First-principles data

[r2SCAN] AgCuSn [I4/mmm, no. 139], point defect Zn_Sn, 25% Zn doping: D(E) averaged from about 0.4 eV below to about 0.4 eV above E_F = 0.334 states/eV per atom
[GLLB-SC] PbSe [Cmcm]: theoretical band gap E_g = 1.59 eV; vs measured: PbSe (Fm-3m): band gap 0.28 eV (300 K, direct)
[LDA] Ni2GeSi [Pmc2_1, no. 26], (010) facet, 17.2 Å slab: D(E) averaged from about 0.2 eV below to about 0.2 eV above E_F = 0.441 states/eV per atom
[PBEsol] ZrN [P6_3/mmc, no. 194], (10-10) facet, 5.5 Å slab: surface energy per unit area = 1.66 J/m²
[rev-vdW-DF2] WMoSeTe3 [C2/m, no. 12], sheet, 2-layer slab: E_vac − E_CBM = 3.87 eV
[PET-OMat-S (machine-learned potential)] Be2YTaSi2 [P-3m1]: G_H = 112.8 GPa, Young's modulus E in the Hill approximation = 263.9 GPa, elastic stiffness coefficient c11 = 305.2 GPa, elastic stiffness coefficient c12 = 56.93 GPa, elastic stiffness coefficient c13 = 67.19 GPa, elastic stiffness coefficient c33 = 215.2 GPa
[PBE+D3(BJ)] 3R-NbS2, sheet, 5-layer slab: cleavage energy = 0.60 J/m²
[LAK] B2AsSb [P3m1, no. 156], (11-20) facet, 5.3 Å slab: E_vac − E_CBM = 5.31 eV
[PBE] face-centered cubic Mg, (001) facet, 6.8 Å slab: theoretical band gap E_g = 0.00 eV; vs measured: bulk Mg (hex, P63/mmc): band gap 0 eV (a metal, no gap)
[PBE] CoSnO3 [R32, no. 155] (remark: doubtful: it includes the strain energy of another functional's geometry): enthalpy of formation = -1.11 eV atom⁻¹
[PBEsol] Co2HfSi2 [I4/mmm, no. 139], point defect V_Hf^0, supercell size: 25 atoms: D(E) averaged from about 0.4 eV below to about 0.4 eV above E_F = 0.528 states/eV per atom
[r2SCAN] HfO2 [P4_2/nmc, no. 137], (100) facet, 5.3 Å slab: theoretical lowest direct bandgap = 3.014 eV; vs measured: bulk HfO2 (phase not stated): smallest direct gap 5.9 eV
[WC] InSc2N3 [Amm2, no. 38]: theoretical largest gap near E_F = 1.145 eV, theoretical highest occupied to lowest unoccupied eigenvalue gap = 1.145 eV
[PBE] SnSiO4 [C222_1, no. 20], (110) facet, 10.2 Å slab: E_vac − E_CBM = 6.11 eV
[PBE] wurtzite InN [P63mc], (11-20) surface, 10.7 Å film: average distance from each atom to its closest neighbor = 2.140 angstrom, geometric slab thickness excluding atomic radii = 9.035 angstrom, separation of the closest pair of atoms = 2.083 angstrom
[LDA] Hf2ZrS6, sheet: VBM depth below vacuum = 6.58 eV